Compound  Symmetry  Case  Method  Remark  Result
SrBeSbH  P3m1  -  HSE06 hybrid DFT  doubtful: it includes the strain energy of another functional's geometry  ΔH$_{f}$ -0.69 eV per atom
NaAlAsH  P6$_{3}$mc  on the lattice of NaAlPH  DFT-LDA  -  calculated band-gap energy 1.78 eV
Cu$_{2}$CdSiSe$_{2}$Te$_{2}$  Fmm2  -  HSE06 hybrid DFT  -  calculated band-gap energy 1.16 eV
ZrSn$_{2}$S$_{5}$Se  P3m1  -1.6% biaxial strain in the (0001) plane  HSE06+D3(BJ)  -  calculated minimum direct band gap 1.670 eV; total energy per atom referenced to zero strain 6.223 meV atom⁻¹; average of the two in-plane principal stresses (tension taken as positive) -2.913 GPa
CaAg$_{2}$S$_{2}$  P-3m1  -  DFT-LDA  -  lowest optical phonon frequency at Γ (imaginary shown as negative) 80.85 cm-1
CaAl4As4Se  R3m  -  r2SCAN meta-GGA  -  harmonic mean of the directional hole effective masses 0.380 mₑ
VGaRu$_{2}$  P4/mmm  -  LAK  doubtful: it includes the strain energy of another functional's geometry  ΔH$_{f}$ -0.49 eV per atom
La$_{2}$Te$_{2}$S  R-3m  -  rVV10  -  volume per atom 35.8 A^3/atom